First-principles data

Calculations on CH adsorbed on Ir(111) with an F precoverage of 9.7 nm⁻² (1.03 nm² cell) with r2SCAN+rVV10//rev-vdW-DF2 (remark: the same calculation in rev-vdW-DF2 missed its lab check on clean surfaces) yield a formation energy (against CH4(g) and H2(g)) of 0.58 eV and a change in adsorption energy from the clean surface (positive if weaker) of 0.17 eV.
Calculations on Al(dmap)(CH3) adsorbed on Al-terminated θ-CuAl2(001) (dmap: 1-dimethylamino-2-propoxide) with rev-vdW-DF2 (remark: this method missed its lab check) yield a formation energy (against Al(s), CH4(g), H2O(g), NH3(g) and H2(g)) of 2.28 eV.
Calculations on Ru(Me-amd)2 adsorbed on Ru(10-11) (Me-amd: N,N'-dimethylacetamidinate) with optB88-vdW//rev-vdW-DF2 (remark: the same calculation in rev-vdW-DF2 missed its lab check) yield a formation energy (against Ru(s), CH4(g), NH3(g) and H2(g)) of 5.03 eV.
Calculations on interstitial F in a non-crystalline In-Ga-Zn mixed oxide (In:Ga:Zn = 2:1:1 by moles of metal) (at a site where it rests at charge -1 as a fluoride ion, with F bonded to Ga at 2.10 Å, In at 2.22 Å, Zn at 2.26 Å, Fermi level at the conduction band minimum, against ½F2) with hybrid DFT (HSE06) (remark: a learned potential made the glass; not checked against measurements; one site in one model) yield a formation energy (charge -1) of -3.19 eV.
With RPBE//rev-vdW-DF2, we obtain for adsorbed MoH2 on Si-terminated Mo3Si(110) (remark: the same calculation in rev-vdW-DF2 missed its lab check) a formation energy (against Mo(s) and H2(g)) of 0.63 eV.
With DFT (r2SCAN), we obtain for nitrogen incorporated in place of oxygen in an amorphous oxide of In, Ga and Zn in the atomic ratio 3:1:1 (at an O site originally bonded to Ga at 1.86 Å, Zn at 2.06 Å, In at 2.34 Å, In at 2.48 Å, Fermi level at the conduction band minimum, against ½N2 and ½O2) (remark: a learned potential made the glass; not checked against measurements, and a related check on crystals missed; a single hole may be bound too weakly; one site in one model) a formation energy (charge 0) of 4.57 eV.
Calculations on MoCpN(CO) adsorbed on Mo(110) with optB88-vdW//rev-vdW-DF2 (remark: the same calculation in rev-vdW-DF2 missed its lab check) yield a formation energy (against Mo(s), CH4(g), H2O(g), NH3(g) and H2(g)) of 3.31 eV.
Calculations on Al(CH3CH(CH2)CH3)(Me-amd) adsorbed on Al/Ni-terminated NiAl(110) (Me-amd: N,N'-dimethylacetamidinate) with rev-vdW-DF2 (remark: this method missed its lab check) yield a formation energy (against Al(s), CH4(g), NH3(g) and H2(g)) of 4.18 eV.
Calculations on MoI* on Si-terminated t-MoSi2(112) with RPBE//rev-vdW-DF2 (remark: the same calculation in rev-vdW-DF2 missed its lab check) yield a formation energy (against Mo(s), HI(g) and H2(g)) of -1.53 eV.
Calculations on SiCl2N(C(CH3)(NCH(CH3)2))(CH(CH3)2) on Si-terminated NiSi2(111) with RPBE//rev-vdW-DF2 (remark: the same calculation in rev-vdW-DF2 missed its lab check) yield a formation energy (against CH4(g), NH3(g), SiH4(g), HCl(g) and H2(g)) of 7.60 eV.
Calculations on acac adsorbed on Pt(111) (acac: acetylacetonate) with optB88-vdW//rev-vdW-DF2 (remark: the same calculation in rev-vdW-DF2 missed its lab check) yield a formation energy (against CH4(g), H2O(g) and H2(g)) of 4.72 eV.
With DFT (r2SCAN), we obtain for interstitial Cl in a non-crystalline In-Ga-Zn mixed oxide (In:Ga:Zn = 1:3:2 by moles of metal) (at a site where it rests at charge -1 as a chloride ion, with Cl bonded to Ga at 2.40 Å, Zn at 2.68 Å, Fermi level at the conduction band minimum, against ½Cl2) (remark: a learned potential made the glass; not checked against measurements; one site in one model) a formation energy (charge -1) of -1.12 eV.
Calculations on CH3CH2CH2CH2 adsorbed on Si-terminated C54-TiSi2(111) with optB88-vdW//rev-vdW-DF2 (remark: the same calculation in rev-vdW-DF2 missed its lab check) yield a formation energy (against CH4(g) and H2(g)) of 1.97 eV.
Calculations on CHNC(CH3)NC* on Ni(111) with r2SCAN+rVV10//rev-vdW-DF2 (remark: the same calculation in rev-vdW-DF2 missed its lab check) yield a formation energy (against CH4(g), NH3(g) and H2(g)) of 5.99 eV.
Calculations on adsorbed CHNH2 on Al-terminated Al3Ti(110) with RPBE//rev-vdW-DF2 (remark: the same calculation in rev-vdW-DF2 missed its lab check) yield a formation energy (against CH4(g), NH3(g) and H2(g)) of 2.16 eV.
Calculations on interstitial molecular O2 in amorphous indium zinc oxide (In:Zn = 1:5) (mean over sites beside voids, Fermi level at the conduction band minimum, against O2 gas) with HSE06 (relaxed in HSE06) (remark: a learned potential made the glass; not checked against measurements, and a related check on crystals missed; without dispersion; the sites that gave a value needn't be typical) yield a formation energy (charge 0) of 1.52 eV.
Calculations on the V_Zr⁰ defect in ZrB2 (zirconium boride) (P6/mmm) with optB86b-vdW on r2SCAN geometries (remark: not checked against measurements; may not be converged with the cell's size) yield a formation energy (against bulk Zr) of 5.39 eV.
Calculations on N occupying the oxygen site in underdense a-InGaZnO4 (ρ = 5.24 g cm⁻³) (at an O site originally bonded to Ga at 1.84 Å, Ga at 1.84 Å, Zn at 2.04 Å, Fermi level at the conduction band minimum, against ½N2 and ½O2) with HSE06 (relaxed in HSE06) (remark: a learned potential made the glass; not checked against measurements, and a related check on crystals missed; one site in one model) yield a formation energy (charge +1) of 5.50 eV, a formation energy (charge 0) of 4.41 eV and a formation energy (charge -1) of 3.90 eV.
With hybrid DFT (HSE06), we obtain for interstitial H near the interface of monoclinic HfO2(001) on amorphous SiO2 (0.5 Å into the amorphous SiO2 from interface 1, bonded to 1 O at charge +1, bonded to 2 Hf at charge -1, Fermi level at the VBM of monoclinic HfO2, against H2 molecules) (remark: one site in one model; its depth differs with its charge; not checked against measurements) a formation energy (charge -1) of 4.81 eV.
Calculations on adsorbed NH2 on N/Ti-terminated TiN(100) with rev-vdW-DF2 (remark: this method missed its lab check) yield a formation energy (against NH3(g) and H2(g)) of -0.32 eV.
With DFT (r2SCAN), we obtain for interstitial O in amorphous In-Ga-Zn oxide (In:Ga:Zn = 2:1:3) (at a site where it rests at charge 0 as a peroxide ion, with O bonded to In at 2.15 Å, In at 2.27 Å, and O bonded to Zn at 1.93 Å, Zn at 2.07 Å, Fermi level at the conduction band minimum, against ½O2) (remark: a learned potential made the glass; not checked against measurements, and a related check on crystals missed; a single hole may be bound too weakly; one site in one model) a formation energy (charge -1) of 0.19 eV.
Calculations on CNH2/PtSi(011), Si-terminated, axes b < a < c with RPBE//rev-vdW-DF2 (remark: the same calculation in rev-vdW-DF2 missed its lab check; the surface itself rearranges) yield a formation energy (against CH4(g), NH3(g) and H2(g)) of 2.56 eV.
Calculations on adsorbed TaNF2 on ε-TaN(10-11) (N termination) with optB88-vdW//rev-vdW-DF2 (remark: the same calculation in rev-vdW-DF2 missed its lab check) yield a formation energy (against Ta(s), HF(g), NH3(g) and H2(g)) of -5.66 eV.
With optB88-vdW//rev-vdW-DF2, we obtain for adsorbed Al(CH3)2 on Al/Sc-terminated Al3Sc(111) (remark: the same calculation in rev-vdW-DF2 missed its lab check) a formation energy (against Al(s), CH4(g) and H2(g)) of 0.14 eV.
With rev-vdW-DF2, we obtain for CH2CHCH2O* on Co(0001) (remark: this method missed its lab check) a formation energy (against CH4(g), H2O(g) and H2(g)) of 2.36 eV.
Calculations on hydrogen interstitial defect in a-In-Zn-O, In/Zn = 5/1 (mean over 6 sites with 2 In + 1 Zn around the hydroxyl's O, Fermi level at the conduction band minimum, against ½H2) with hybrid DFT (HSE06) (remark: a learned potential made the glass; not checked against measurements) yield a formation energy (charge +1) of -1.31 eV.
Calculations on CF3* on Rh(111) with optB88-vdW//rev-vdW-DF2 (remark: the same calculation in rev-vdW-DF2 missed its lab check) yield a formation energy (against HF(g), CH4(g) and H2(g)) of 1.96 eV.
Calculations on adsorbed CH2CN on Co/Si-terminated CoSi(100) with r2SCAN+rVV10//rev-vdW-DF2 (remark: the same calculation in rev-vdW-DF2 missed its lab check; the slab's lower magnetic state isn't used) yield a formation energy (against CH4(g), NH3(g) and H2(g)) of 3.19 eV.
Calculations on adsorbed Ta(CH3)Cl4 on Al-terminated Al3Ta(110) with RPBE//rev-vdW-DF2 (remark: the same calculation in rev-vdW-DF2 missed its lab check) yield a formation energy (against Ta(s), CH4(g), HCl(g) and H2(g)) of -2.83 eV.
With optB88-vdW//rev-vdW-DF2, we obtain for CH3C(C)NC(CH3)NC(CH2)CH2 adsorbed on Cu(111) (remark: the same calculation in rev-vdW-DF2 missed its lab check) a formation energy (against CH4(g), NH3(g) and H2(g)) of 10.31 eV.
Calculations on self-trapped holes (a peroxide at charge +2) in amorphous In-Ga-Zn oxide (In:Ga:Zn = 1:3:6) (on atoms within a few Å of an O site at the top of the valence band, originally bonded to Zn at 1.93 Å, Zn at 2.02 Å, Zn at 2.03 Å, Zn at 2.13 Å, Fermi level at the conduction band minimum, against the perfect film) with DD-PBE0 (remark: a learned potential made the glass; not checked against measurements, and a related check on crystals missed; one site in one model) yield a formation energy (charge +2) of 4.20 eV.
With HISS, we obtain for a +2 charged peroxide defect (self-trapped holes) in amorphous indium gallium zinc oxide (In:Ga:Zn = 5:1:3) (mean over sites at the top of the valence band, Fermi level at the conduction band minimum, against the perfect film) (remark: a learned potential made the glass; not checked against measurements, and a related check on crystals missed) a formation energy (charge +2) of 3.40 eV.